Calculated properties

formula & space group & theory & bulk modulus [GPa] & expt. \\
\hline
MoPt₃ & Pmmn & DFT-r2SCAN & 290 & - \\
NaMgAl₃TiSi₂O₁₂ & C2 & DFT-r2SCAN & 73 & - \\
Sc3PdAl2 & Fd-3m & DFT-r2SCAN & 95 & - \\
ScAsO₄ & P2₁/c & r²SCAN+rVV10 & 210 & - \\
Sr₁₁Ta₃O₁₈ & P321 & DFT-r2SCAN & 97 & - \\
Zr3C2Te & R-3m & DFT-r2SCAN & 163 & - \\
ScW₃B₄ & Amm2 & DFT-r2SCAN & 296 & - \\
W & Pm-3n & DFT-r2SCAN & 316 & W (Im-3m): bulk modulus = 300 GPa (single crystal, from elastic constants) \\
TbErBr₃ & Pbam & r²SCAN+rVV10 & 15 & - \\
Ba₄Bi₆O₁₉ & I23 & DFT-r2SCAN & 65 & - \\
Sc₆Co₁₆Si₇ & Fm3̄m & DFT-r2SCAN & 161 & - \\
ordered Cs₀.₅Li₀.₅GaTeSe & P2₁/m & r²SCAN+rVV10 & 26 & - \\
Mn₃Ge₂O(PO₄)₆ & R3̄ & r²SCAN+U & 65 & - \\
NH₄Mo₆S₁₂·3NH₃ & Pm & r²SCAN+rVV10 & 32 & - \\
Sr₃Sn₅ & Cmcm & DFT-r2SCAN & 36 & - \\
V3Tc2 & I4/mmm & DFT-r2SCAN & 257 & - \\
ScPdAs & F-43m & DFT-r2SCAN & 118 & - \\
ZnScGaTiO6 & P-1 & DFT-r2SCAN & 152 & - \\
KVF6 & R-3m & DFT-r2SCAN & 23 & - \\
Sc8Ti7N14 & C2/m & DFT-r2SCAN & 226 & - \\
WRu₁₅Si₁₆ & Fm3̄m & DFT-r2SCAN & 276 & - \\
ZnSnSbAs & Cc & r²SCAN+rVV10 & 57 & - \\
Pt₄Sn & P4/m & DFT-r2SCAN & 231 & - \\
NaMn7Ir6As & P4/nmm & DFT-r2SCAN & 123 & - \\